crystal, functional, remark, electronic dielectric constant, static dielectric constant
"amorphous Si–N–O (36.4 at.% Si, 18.2 at.% N and 45.5 at.% O)", r2SCAN+rVV10, a learned potential made the glass; the cells have voids, 2.64, 4.84
amorphous Ta0.58Ge0.25Zn0.09Al0.08O2.16, r2SCAN+rVV10, a learned potential made the glass, 3.81, 14.4
amorphous Hf0.67Al0.27Zr0.06O1.865, r2SCAN+rVV10, a learned potential made the glass, 4.08, 22.5
amorphous Zr0.55Ta0.21Al0.17Lu0.07O1.985, r2SCAN+rVV10, a learned potential made the glass, 4.28, 20.5
amorphous Al0.68Hf0.27La0.05O1.635, r2SCAN+rVV10, a learned potential made the glass, 3.39, 13.1